DFT results

We ran PBEsol on SnHgNa2Se4 in I-4 and found that its E_f is -0.60 eV/atom.
We ran PBEsol on Mo10NbTi3Ta2 in Amm2 and found that its E_f is -0.12 eV/atom.
We ran r²SCAN+rVV10 on Co2RhLa6 in P-31m and found that its E_f is -0.12 eV/atom.
We ran SevenNet-0+D3(BJ) (machine-learned potential) on BaSrAl4O8 in P1 and found that its E_f is -3.14 eV/atom.
We ran RPA@r²SCAN on ordered Mg0.75Zn0.25CN2 in R-3m and found that its E_f is -0.50 eV/atom.
When NiRuSc2 in P4/mmm is calculated with HSE06 (remark: doubtful: it includes the strain energy of another functional's geometry), the E_f is -0.70 eV/atom.
We ran PBEsol on GaIrO4 in I41md and found that its E_f is -1.28 eV/atom.
When Bi2PdY in P4/nmm is calculated with PET-OMAD-S (machine-learned potential), the E_f is -0.70 eV/atom.